## Ba$_{3}$ScTi$_{2}$O$_{9}$ (barium scandium titanium oxide) (P$\bar{3}$m1, trigonal), neutral oxygen vacancy defect (next to 1 Sc and 1 Ti), supercell of 30 atoms
vdW-DF-C09 results
remark: doubtful
total spin magnetic moment of the cell: 0.000 μB

## CaTiN$_{2}$ (calcium titanium nitride) (Pmmn, orthorhombic), silicon substitutional on nitrogen (6-fold site), substitution level 1/16
CAM-B3LYP results
remark: doubtful: the run may have ended in a false, metastable or unconverged electronic or spin state
total spin magnetic moment of the cell: 0.250 μB
highest spin magnetic moment among all atomic sites: 0.064 μB

## InGa$_{4}$Te$_{7}$ (indium gallium telluride) (Pmn2$_{1}$, orthorhombic), neutral tellurium vacancy defect (site 3 of 4), supercell of 24 atoms
MS1 results
remark: doubtful: the moment doesn't fit the electron count, so bands are partly filled on this k-mesh
total spin magnetic moment of the cell: 0.984 μB
highest spin magnetic moment among all atomic sites: 0.199 μB

## NaFeAlH$_{6}$ (sodium iron aluminum hydride) (P312, trigonal), neutral sodium vacancy defect, supercell of 72 atoms
r2SCAN meta-GGA results
total spin magnetic moment of the cell: 1 μB
highest spin magnetic moment among all atomic sites: 0.145 μB

## Ba3RhC3N3 (P63/m), Al substituting for C, 1 in 12
HLE16 results
remark: doubtful
total spin magnetic moment of the cell: 1.002 μB

## Na5PuO6 (C2/m), S substituting for O (site 1 of 2), 1 in 18
DFT (PBEsol) results
total spin magnetic moment of the cell: 3 μB
highest spin magnetic moment among all atomic sites: 1.132 μB

## Li$_{2}$TlI$_{3}$ (lithium thallium iodide) (P$\bar{4}$m2, tetragonal), neutral iodine interstitial, supercell of 48 atoms
r2SCAN+rVV10 results
total spin magnetic moment of the cell: 1 μB
highest spin magnetic moment among all atomic sites: 0.298 μB

## CaGaAlS4 (C2/c), Sn substituting for Ga, 1 in 6
PBEsol+D3 results
total spin magnetic moment of the cell: 0.933 μB
highest spin magnetic moment among all atomic sites: 0.147 μB

## Mg$_{3}$HfTi$_{2}$N$_{6}$ (magnesium hafnium titanium nitride) (C2/m, monoclinic), neutral nitrogen interstitial, supercell of 48 atoms
MS-B86bl results
total spin magnetic moment of the cell: 1 μB
highest spin magnetic moment among all atomic sites: 0.318 μB

## Au$_{2}$AgAlTe$_{4}$ (gold silver aluminum telluride) (I$\bar{4}$2m, tetragonal), manganese substitutional on gold, substitution level 1/8
HISS results
total spin magnetic moment of the cell: 3.671 μB
highest spin magnetic moment among all atomic sites: 4.603 μB

## MgAl2O4 (Cmcm), Ni substituting for Al, 1 in 20
DFT-LDA results
total spin magnetic moment of the cell: 1 μB
highest spin magnetic moment among all atomic sites: 0.716 μB

## ZnIn$_{2}$S$_{2}$Se$_{2}$ (P1, triclinic), arsenic substitutional on selenium (site 2 of 2), substitution level 1/10
r2SCAN meta-GGA results
total spin magnetic moment of the cell: 1 μB
highest spin magnetic moment among all atomic sites: 0.434 μB

## Mg$_{2}$Zn$_{5}$FeSe$_{4}$Te$_{4}$ (P3m1, trigonal), pair arrangement: intermediate
DFT (PBEsol) results
total spin magnetic moment of the cell: 8 μB
highest spin magnetic moment among all atomic sites: 3.244 μB

## Ga$_{3}$Al$_{4}$BN$_{8}$ (Cm, monoclinic), neutral aluminum vacancy defect (site 2 of 3), supercell of 32 atoms
DFT (PBEsol) results
total spin magnetic moment of the cell: 1 μB
highest spin magnetic moment among all atomic sites: 0.390 μB

## Sc2MoO6 (P42/mnm), neutral Sc vacancy, 36-atom cell
DFT (PBEsol) results
total spin magnetic moment of the cell: 1.004 μB
highest spin magnetic moment among all atomic sites: 0.834 μB

## Ba$_{5}$V$_{5}$O$_{14}$ (barium vanadium oxide) (P$\bar{3}$m1, trigonal), arsenic substitutional on oxygen (2-fold site), substitution level 1/14
r2SCAN meta-GGA results
total spin magnetic moment of the cell: 6 μB
highest spin magnetic moment among all atomic sites: 1.798 μB

## SrAs (strontium arsenide) (Immm, orthorhombic), neutral arsenic vacancy defect, supercell of 32 atoms
DFT (PBEsol) results
remark: doubtful
total spin magnetic moment of the cell: 0.405 μB
highest spin magnetic moment among all atomic sites: 0.027 μB

## CsRbSnI$_{6}$ (cesium rubidium tin iodide) (F$\bar{4}$3m, cubic), iron substitutional on tin, substitution level 1/4
SOGGA results
remark: doubtful: the moment doesn't fit the electron count, so bands are partly filled on this k-mesh
total spin magnetic moment of the cell: 2.25 μB
highest spin magnetic moment among all atomic sites: 2.227 μB

## NaBi$_{2}$TaO$_{6}$ (sodium bismuth tantalum oxide) (R3, rhombohedral), tungsten substitutional on tantalum, substitution level 1/4
r2SCAN+D3(BJ) results
total spin magnetic moment of the cell: 1 μB

## Na$_{2}$SiTeO$_{6}$ (R3, rhombohedral), chlorine substitutional on oxygen (4-fold site), substitution level 1/24
r2SCAN meta-GGA results
total spin magnetic moment of the cell: 1 μB
highest spin magnetic moment among all atomic sites: 0.155 μB

## BaI$_{2}$O$_{6}$ (C2/c, monoclinic), chlorine substitutional on oxygen (site 3 of 3), substitution level 1/24
DFT (PBEsol) results
remark: doubtful
total spin magnetic moment of the cell: 0.333 μB
highest spin magnetic moment among all atomic sites: 0.048 μB

## CaP2O4H4 (C2/c), neutral H vacancy (site 1 of 2), 66-atom cell
TASK results
total spin magnetic moment of the cell: 1 μB
highest spin magnetic moment among all atomic sites: 0.269 μB

## ordered GaSe$_{0.625}$S$_{0.375}$ (P3m1, trigonal), tin substitutional on gallium (site 2 of 8), substitution level 1/24
r2SCAN+rVV10 results
remark: doubtful
total spin magnetic moment of the cell: 0.250 μB
highest spin magnetic moment among all atomic sites: 0.043 μB

## B4 MgSe, hafnium substitutional on magnesium, substitution level 1/24
r2SCAN+rVV10 results
total spin magnetic moment of the cell: 2 μB
highest spin magnetic moment among all atomic sites: 1.009 μB

## Al2SiO5 (Pnnm), In substituting for Si, 1 in 4
rVV10 results
total spin magnetic moment of the cell: 1 μB
highest spin magnetic moment among all atomic sites: 0.420 μB

## benitoite-type BaSi$_{4}$O$_{9}$, copper substitutional on silicon (6-fold site), substitution level 1/8
DFT (PBEsol) results
total spin magnetic moment of the cell: 1 μB
highest spin magnetic moment among all atomic sites: 0.519 μB

## Ba$_{2}$SrO$_{3}$ (barium strontium oxide) (Fddd, orthorhombic), nitrogen substitutional on oxygen (site 1 of 2), substitution level 1/12
vdW-DF-cx results
total spin magnetic moment of the cell: 1 μB

## Na$_{2}$CdSnCl$_{6}$ (sodium cadmium tin chloride) (R3, rhombohedral), selenium substitutional on chlorine (site 1 of 2), substitution level 1/24
DFT-LDA results
total spin magnetic moment of the cell: 1 μB
highest spin magnetic moment among all atomic sites: 0.315 μB

## Y$_{2}$SiMoO$_{8}$ (C2, monoclinic), neutral antisite molybdenum on the yttrium sublattice (site 1 of 2), supercell of 24 atoms
PBEsol+SOC results
total spin magnetic moment of the cell: 2.99 μB
highest spin magnetic moment among all atomic sites: 2.109 μB
maximum absolute local orbital moment: 0.085 μB

## La$_{2}$MoO$_{5}$ (lanthanum molybdenum oxide) (I4/m, tetragonal), antimony substitutional on molybdenum, substitution level 1/4
r2SCAN meta-GGA results
remark: doubtful
total spin magnetic moment of the cell: 1 μB

## Cs$_{3}$MoO$_{3}$F$_{3}$ (R3, rhombohedral), niobium substitutional on molybdenum, substitution level 1/4
DFT (PBEsol) results
total spin magnetic moment of the cell: 1 μB
highest spin magnetic moment among all atomic sites: 0.307 μB

## TiCoNiGa intermetallic (F$\bar{4}$3m, cubic), tungsten substitutional on titanium, substitution level 1/8
DFT (PBEsol) results
remark: doubtful: two programs disagree under PBEsol
total spin magnetic moment of the cell: 2.129 μB